{"compound": "SiH3CH3* → CH3* + SiH3* on Co-precovered, Si-terminated CoSi2(111) (5.4 Co/nm²)", "system": "cell cross-section 1.12 nm^2", "method": "rev-vdW-DF2", "remark": "this method missed its lab check on clean surfaces' barriers; an adsorbed state may be short-lived; it may split as it lands; only an estimate, as no saddle converged", "transition-state energy relative to the adsorbed reactant [eV]": 0.63}
{"compound": "SiHCl3* → SiHCl2* + Cl* on the Si-terminated NbSi2(10-12) surface with 7.8 CH3/nm² preadsorbed", "system": "cell cross-section 1.53 nm^2", "method": "r2SCAN+rVV10//rev-vdW-DF2", "remark": "the same calculation in rev-vdW-DF2 missed its lab check on clean surfaces' barriers; the surface itself rearranges; the barrier may be too high, as the path starts above the reactants' lowest state; the layer rearranges into a higher form than its reference, and a lower one may exist; may include a further rebuilding of the surface; the barrier may be too low, as DFT didn't follow the whole path", "transition-state energy relative to the adsorbed reactant [eV]": 2.73, "reverse activation barrier from the separately adsorbed products [eV]": 2.81}
{"compound": "CH3OH(ads) → CH2OH(ads) + H(ads) on acetylacetonate-covered Ir(211) (1.6 ligands/nm²)", "system": "1.82 nm² cell, acac: acetylacetonate", "method": "r2SCAN+rVV10//rev-vdW-DF2", "remark": "the same calculation in rev-vdW-DF2 missed its lab check on clean surfaces' barriers; the layer has a lower arrangement that the search missed; the layer rearranges into a higher form than its reference, and a lower one may exist; the search may have missed a lower arrangement of the layer", "transition-state energy relative to the adsorbed reactant [eV]": 0.71, "reverse activation barrier from the separately adsorbed products [eV]": 1.36}
{"compound": "(CH3)3CN ligand loss, Mo((CH3)3CN)2(N(CH3)2)2(ads) → Mo((CH3)3CN)(N(CH3)2)2(ads) + (CH3)3CN(ads), on Mo(321) with 7.8 H atoms/nm² preadsorbed", "system": "cell cross-section 1.67 nm^2", "method": "optB88-vdW//rev-vdW-DF2", "remark": "the same calculation in rev-vdW-DF2 missed its lab check on clean surfaces' barriers", "transition-state energy relative to the adsorbed reactant [eV]": 0.18, "energy of the activated complex relative to the reactant in the gas phase [eV]": -3.89}
{"compound": "loss of one H atom from adsorbed SiHCl to the Rh(100) surface, leaving SiCl* and H*", "method": "RPBE//rev-vdW-DF2", "remark": "the saddle is mainly another motion than the bond's breaking", "transition-state energy relative to the adsorbed reactant [eV]": 0.04}
{"compound": "reaction chd* → cyclo[CH2CHCHCHCHCH]* + H* on Ru(0001) precovered with 1.3 dmpd per nm²", "system": "1.59 nm² cell, chd: 1,3-cyclohexadiene, dmpd: 2,4-dimethylpentadienyl", "method": "RPBE//rev-vdW-DF2", "transition-state energy relative to the adsorbed reactant [eV]": 0.28}
{"compound": "Ta(CH3)3Cl2* → Ta(CH3)3Cl* + Cl* on the Si-terminated TaSi2(10-12) surface with 3.9 N(CH3)2/nm² preadsorbed", "system": "cell cross-section 1.53 nm^2", "method": "RPBE//rev-vdW-DF2", "remark": "the reactant is unbound in this method, so this means little", "transition-state energy relative to the adsorbed reactant [eV]": 2.14}
{"compound": "CF2CCHC(CF2)O* → CFCCHC(CF2)O* + F* on Al/Cu-terminated θ-CuAl2(101)", "method": "RPBE//rev-vdW-DF2", "transition-state energy relative to the adsorbed reactant [eV]": 0.66}
{"compound": "reaction CoCp2* → Co(cyclo[CCHCHCHCH])(Cp)* + H* on Co/Si-terminated CoSi(100) precovered with 10.2 H per nm²", "system": "cell cross-section 1.56 nm^2", "method": "RPBE//rev-vdW-DF2", "remark": "includes a transfer of charge that depends on the cell, and is probably overstated", "transition-state energy relative to the adsorbed reactant [eV]": 1.03}
{"compound": "reaction SiH3CH3* → CH3* + SiH3* on Ni/Si-terminated NiSi(111) precovered with 5.2 CH3 per nm²", "system": "cell cross-section 1.16 nm^2", "method": "optB88-vdW//rev-vdW-DF2", "remark": "the same calculation in rev-vdW-DF2 missed its lab check on clean surfaces' barriers; the barrier may be too high, as the path starts above the reactants' lowest state; the layer rearranges into a higher form than its reference, and a lower one may exist", "transition-state energy relative to the adsorbed reactant [eV]": 1.91, "reverse activation barrier from the separately adsorbed products [eV]": 1.37, "energy of the activated complex relative to the reactant in the gas phase [eV]": 1.55}
{"compound": "the reaction SiH2Cl2* → SiH2Cl* + Cl* on Si-terminated PtSi(011) (axes b < a < c) precovered with 17.7 Pt per nm²", "system": "1.58 nm² cell", "method": "rev-vdW-DF2", "remark": "this method missed its lab check on clean surfaces' barriers; an adsorbed state may be short-lived; it may split as it lands; the path may rise further; only an estimate, as no saddle converged; further bonds break past the saddle", "transition-state energy relative to the adsorbed reactant [eV]": 0.10}
{"compound": "dissociation of adsorbed MoO2Cl2 into adsorbed MoO2Cl and Cl on the I-covered, Si-terminated Mo3Si(110) surface (5.9 I nm⁻²)", "system": "cell cross-section 1.35 nm^2", "method": "rev-vdW-DF2", "remark": "this method missed its lab check on clean surfaces' barriers; the barrier may be far too high, as the path may not begin at the reactant's lowest pose; the layer rearranges into a higher form than its reference, and a lower one may exist", "transition-state energy relative to the adsorbed reactant [eV]": 1.04, "energy of the activated complex relative to the reactant in the gas phase [eV]": 0.38}
{"compound": "reaction TiCpCl3* → TiCl3* + (Cp)* on Al-terminated Al3Ti(110) precovered with 7.1 CH3 per nm²", "system": "cell cross-section 1.4 nm^2", "method": "r2SCAN+rVV10//rev-vdW-DF2", "remark": "the same calculation in rev-vdW-DF2 missed its lab check on clean surfaces' barriers; an adsorbed state may be short-lived; the layer has a lower arrangement that the search missed; the program warned about an electronic state; the layer rearranges into a lower form than its reference; the search may have missed a lower arrangement of the layer; the layer is metastable; only an estimate, as no saddle converged", "transition-state energy relative to the adsorbed reactant [eV]": 3.54}
{"compound": "reaction AlCpI* → AlI* + (Cp)* on Al-terminated D023-ZrAl3(110)", "method": "optB88-vdW//rev-vdW-DF2", "remark": "the same calculation in rev-vdW-DF2 missed its lab check", "transition-state energy relative to the adsorbed reactant [eV]": 0.32}
{"compound": "reaction AlH(N(CH3)3)* → Al(N(CH3)3)* + H* on Al/Cu-terminated η2-CuAl(001) (axes b < c < a)", "method": "rev-vdW-DF2", "remark": "this method missed its lab check", "transition-state energy relative to the adsorbed reactant [eV]": 0.65}
{"compound": "elementary step *SiHF3 → *SiHF2 + *F on tetragonal-phase MoSi2(110) with mixed Mo/Si termination", "method": "rev-vdW-DF2", "remark": "this method missed its lab check; it probably has a faster way to split", "transition-state energy relative to the adsorbed reactant [eV]": 1.09, "energy of the activated complex relative to the reactant in the gas phase [eV]": -0.01}
{"compound": "reaction cyclo[CH(SiH)CHCHCHCH]* → cyclo[CH(Si)CHCHCHCH]* + H* on Si/Ti-terminated C54-TiSi2(131) (axes a < b < c)", "method": "optB88-vdW//rev-vdW-DF2", "remark": "the same calculation in rev-vdW-DF2 missed its lab check", "transition-state energy relative to the adsorbed reactant [eV]": 0.34}
{"compound": "reaction SiH3N(CH3)2* → SiH2N(CH3)2* + H* on Ni-terminated δ-Ni2Si(100) (axes b < a < c) precovered with 2.9 CH2CHCH2 per nm²", "system": "cell cross-section 1.05 nm^2", "method": "optB88-vdW//rev-vdW-DF2", "remark": "the same calculation in rev-vdW-DF2 missed its lab check on clean surfaces' barriers; the layer rearranges into a higher form than its reference, and a lower one may exist; it may split as it lands; the top lies below the separated reactants or products", "transition-state energy relative to the adsorbed reactant [eV]": -0.02}
{"compound": "RuCl2(CO)3* → RuCl(CO)3* + Cl* on the Al-terminated RuAl(100) surface with 5.6 CH3/nm² preadsorbed", "system": "cell cross-section 1.07 nm^2", "method": "optB88-vdW//rev-vdW-DF2", "remark": "the same calculation in rev-vdW-DF2 missed its lab check on clean surfaces' barriers; the layer rearranges into a higher form than its reference, and a lower one may exist", "transition-state energy relative to the adsorbed reactant [eV]": 0.51}
{"compound": "SiH2I2* → SiHI2* + H* on the Si-terminated NiSi2(111) surface with 1.7 PF3/nm² preadsorbed", "system": "cell cross-section 1.15 nm^2", "method": "RPBE//rev-vdW-DF2", "remark": "an adsorbed state may be short-lived; the reactant is unbound in this method, so this means little", "transition-state energy relative to the adsorbed reactant [eV]": 0.70}
{"compound": "SiHCl3* → SiCl3* + H* on CsCl-type RuSi(110), Ru/Si termination, 6.2 CO per nm² precoverage", "system": "cell cross-section 0.97 nm^2", "method": "optB88-vdW//rev-vdW-DF2", "remark": "the same calculation in rev-vdW-DF2 missed its lab check on clean surfaces' barriers; DFT didn't follow the whole path", "transition-state energy relative to the adsorbed reactant [eV]": 0.38, "energy of the activated complex relative to the reactant in the gas phase [eV]": -0.26}